Crystal & Symmetry & Theory & Result \\
\hline
La2Rh2Ga3 & C2/m & r2SCAN & reflectance at a wavelength of 450 nm 50 %; reflectance at a wavelength of 550 nm 52 %; reflectance at a wavelength of 633 nm 55 %; reflectance at a wavelength of 650 nm 55 % \\
Li2Mg3Au2Cd & P-4m2 & r2SCAN & real dielectric function ε_1(633 nm) -13; imaginary part of the dielectric function at 633 nm 3.7 \\
Ti3Ni3Pd & P63/m & r2SCAN & mean Bader basin volume V_Bader of Ti 10.3 Å^3; mean Bader basin volume V_Bader of Ni 14.0 Å^3; mean Bader basin volume V_Bader of Pd 21.7 Å^3 \\
La2Ni2SbAs & P-6m2 & r2SCAN & computed band-gap energy (incl. SOC) 0.00 eV \\